DFT results

r2SCAN predicts that ZnPtVTi (F-43m) has a site moments (Ti) of 0.27 μB, a site moments (V) of 2.28 μB and a site moments (Pt) of 0.05 μB.
r²SCAN+rVV10 gives C14H12CuN6NiO2 (C2/c) a site moments (Cu) of 0.69 μB.
r2SCAN gives PtCo8Nb3 (P3m1) a site moments (Pt) of 0.13 μB.
r²SCAN+rVV10 gives CrZrTe4 (P2/m) a site moments (Cr) of 3.03 μB.
r2SCAN gives RhPd6Pt (P4/mmm) a site moments (Rh) of 1.27 μB and a site moments (Pt) of 0.33 μB.
r2SCAN gives FeMn5V4 (P4/mmm) a site moments (Fe) of 3.03 μB.
r2SCAN gives IrYCa2O6 (P2_1/c) a site moments (Ir) of 0.86 μB.
r²SCAN+rVV10 predicts that C10H18CoN2O8 (P2_1/c) has a site moments (Co) of 2.59 μB.
r²SCAN+rVV10 gives CeEuAgTe2Se (Cmcm) a site moments (Ce) of 1.05 μB, a site moments (Eu) of 6.87 μB and a site moments (Te) of -0.04 μB.
r2SCAN gives Ni5Hf (P6/mmm) a site moments (Hf) of -0.06 μB.
r²SCAN+rVV10 gives PaTlKBr6 (P-31c) a site moments (Pa) of 0.97 μB.
r²SCAN+U gives SrEuW4O12 (Pmm2) a site moments (Eu) of 6.67 μB.
r²SCAN+rVV10 gives C10H22Cl2CuN2O8S2 (P-1) a site moments (N) of 0.04 μB, a site moments (Cu) of 0.50 μB and a site moments (S) of 0.06 μB.
r²SCAN+U gives K2NaNpBr6 (P21/c) a site moments (Np) of 3.78 μB.
r2SCAN gives CuCo5Hf6 (Immm) a site moments (Cu) of -0.08 μB.
r2SCAN gives Ga3Ni4Mn (R-3m) a site moments (Mn) of 3.70 μB.
r²SCAN+rVV10 gives AmRbTe2 (R-3m) a site moments (Am) of 6.23 μB and a site moments (Te) of -0.18 μB.
r²SCAN+U+rVV10 gives CrLi3Na3Br8 (C2/m) a site moments (Cr) of 3.61 μB.
r2SCAN gives Mn6AlSi (P4/mmm) a site moments (Al) of 0.06 μB and a site moments (Si) of -0.04 μB.
r2SCAN gives Nb2RuB2 (Immm) a site moments (Ru) of 0.21 μB.
r2SCAN gives CuFeCr4Se4S4 (F-43m) a site moments (Cu) of -0.09 μB, a site moments (Fe) of -3.47 μB, a site moments (Cr) of 2.73 μB, a site moments (Se) of -0.14 μB and a site moments (S) of -0.11 μB.
r2SCAN predicts that Y3La (P-6m2) has a site moments (La) of 0.30 μB.
r²SCAN+U predicts that MnAmSe2O6Cl (P-1) has a site moments (Mn) of 4.24 μB, a site moments (Am) of 5.49 μB and a site moments (Cl) of 0.03 μB.
r2SCAN predicts that Mg3GeN (Pm-3m) has a site moments (Ge) of 0.11 μB.